Calculated properties

1. BaZrO<sub>3</sub> (BZO) in I4/mcm, #140, H interstitial defect (H<sub>i</sub>), in the growth environment that most promotes this defect: r2SCAN with HSE06 band edges formation energy for E<sub>F</sub> in the middle of the band gap 0.81 eV
2. α-titanium nitride bromide in Pmmn, #59, Br antisite on the N site (Br<sub>N</sub>), in equilibrium with the host's decomposition products: r2SCAN+rVV10 with HSE06 band edges (remark: further charges may be stable) formation energy for E<sub>F</sub> in the middle of the band gap 0.75 eV